Computed values

[AM05] Co4Pt5Ni (P4/mmm), (110) surface, 7.5 Å film (remark: doubtful: it includes the strain energy of another functional's geometry): E_surf = 2.73 J m-2
[PBEsol+DMFT] V3N2 (No. 167), neutral N_i, 40-atom supercell: largest local d moment surviving at long times in the paramagnet = 0.204 Bohr magnetons, largest instantaneous d-shell moment m_inst = 1.779 Bohr magnetons
[r²SCAN] ScAlO3 perovskite (No. 62), Mn_Sc, 1 out of 8: net magnetic moment of the simulation cell (spin only) = 4 Bohr magnetons, maximum spin magnetic moment on a single atom = 3.497 Bohr magnetons
[WC] Cu3Al (No. 194): density of states within about 0.4 eV of the Fermi energy = 0.308 states/eV per atom
[HSE] Au2CuAgGe8P8 (No. 3): calculated energy gap = 0.00 eV
[HSE] BNbO4 (No. 216), (110) surface plane, slab thickness = 8.1 Å: calculated direct band gap = 1.762 eV
[HSE] Sc5Ag4In (No. 123): density of states within about 0.2 eV of the Fermi energy = 0.554 states/eV per atom
[r2SCAN+rVV10] Ni6Zn2N (Fm-3m), (111) surface, 4.2 Å film (remark: doubtful: it includes the strain energy of another functional's geometry): E_surf = 2.29 J m-2